Computed values

According to DFT-PBEsol, monoclinic Ca1 O4 Pb1 Rb2 (P2/m, #10) (remark: doubtful) has a total (electronic + ionic) dielectric constant of 14.2.

According to DFT-PBEsol, cubic Ca5 Mg3 Si4 (P-43m, #215) (remark: doubtful) has a total (electronic + ionic) dielectric constant of 18.7.

According to DFT (LDA), tetragonal Ag2 Mg1 S4 Si1 (I-42m, #121) (at a pressure of 4 GPa) has a total (electronic + ionic) dielectric constant of 8.4.

According to DFT-PBEsol, monoclinic Br3 Cl2 In2 Tl3 (Cm, #8) has a total (electronic + ionic) dielectric constant of 24.3.

According to DFT-PBEsol, RbK2ReO4 (I-4) (at 10 GPa) has a total (electronic + ionic) dielectric constant of 6.5.

According to DFT-PBEsol, rhombohedral Br6 Cd1 Si1 (R-3, #148) (remark: doubtful) has a total (electronic + ionic) dielectric constant of 16.4.

According to DFT-PBEsol, tetragonal Cu1 K1 Na4 O2 Se1 (P4/mmm, #123) (uniaxial ε_[001] = +3%, ε_⊥ = 0) has a total (electronic + ionic) dielectric constant of 8.9.

At the DFT-r2SCAN level, α-Li2O (ε_biax = +2.4% in the (110) plane) shows a total (electronic + ionic) dielectric constant of 7.6. Measurements on unstrained Li2O (Fm-3m) find a static permittivity of 6 (at 7-15 GHz, before irradiation, microwave cavity perturbation).